DFT results

We ran PBEsol on the (110) surface of Fe4ZnGa (space group C2/m) (14.0 Å film) (remark: doubtful) and found that its spin polarization near the Fermi level is -21.41 %.
We ran HSEsol on a (110) thin film of Bi₃SbS₆ (about 8 Å thick, orientation given in the ordered crystal's axes, with tellurium in place of the outermost sulfur) and found that its calculated band gap is 0.9 eV.
We ran r²SCAN on Cu5AgAl9 (space group C2) and found that its atomic volume is 14 Å3/atom.
We ran PBEsol on IrCo₅Ni(100) (space group I4mm, no. 107) (slab thickness = 3.8 Å) and found that its work function φ is 4.6 eV.
We ran PET-MAD-S 1.6+D3(BJ) (machine-learned potential) on In₄TeSe₂S (space group P2/m, no. 10) and found that its atomic volume is 30 Å3/atom.
We ran r²SCAN on CaPb₂O₅ (space group P1̄, no. 2) and found that its formation energy from the elements is -1.6 eV/atom.
We ran r²SCAN on CsNa₂H₃(010) (space group Immm, no. 71) (slab thickness = 9.5 Å) and found that its surface energy per unit area is 0.2 J/m².
We ran HSE06 on a substitutional In impurity at the Sc site in BaSc₂S₃ (space group P3̄m1, no. 164) (sublattice concentration 1/8) and found that its D(E) averaged from about 0.4 eV below to about 0.4 eV above EF is 0.343 states/eV per atom.
When a free-standing 2D crystal of dialuminum triselenide (Al₂Se₃) (space group P3m1, no. 156) (1 monolayer) is calculated with rVV10, the conduction-band effective mass is 0.34 mₑ.
We ran r²SCAN on ZrMoO₄(110) (space group I4₁/amd, no. 141) (slab thickness = 3.5 Å) and found that its ionization potential is 3.7 eV.
When MnIr₃ (space group P6₃/mmc, no. 194) is calculated with HSEsol (remark: not the ground state), the D(E) averaged from about 0.4 eV below to about 0.4 eV above EF is 0.639 states/eV per atom, the spin polarization near the Fermi level is 36.54 % and the largest single-site spin moment (m_max) is 3.924 μB.
When a (110) thin film of Cu₄Al (parent-cubic {210} orientation, thickness of about 12 Å, with replacement of the outermost copper by platinum) is calculated with HSE06, the work function φ is 4.7 eV.
When Sr₂PdCuAs₂ (space group P6̄m2, no. 187) is calculated with HSEsol, the calculated band gap is 0.0 eV.
We ran rVV10 on neutral Mo on the Pt site in Mo₆PtAl (space group P4̄m2, no. 115) (32 atoms per supercell, pure elements as reference) (remark: doubtful: it includes the strain energy of another functional's geometry) and found that its E_f is 0.7 eV.
We ran r²SCAN+rVV10 on Cs₂InCrI₆ (space group Fm3̄m, no. 225) (remark: not the ground state) and found that its largest single-site spin moment (m_max) is 3.233 μB.
When RbNdS₂ (space group R3̄m, no. 166) is calculated with PBEsol, the magnetic moment is 0.8 Bohr magnetons per atom.